formula; space group; case; method; refractive index at 589 nm (for photon energies below the direct gap); birefringence at 589 nm (if below the direct band gap)
potassium diiodoargentate(I); Cmc2₁, orthorhombic; gap: HSE06, wavelength: 589, thickness: 500; r²SCAN+rVV10 with independent particles and HSE06's gap, at 589 nm; 2.06; 0.028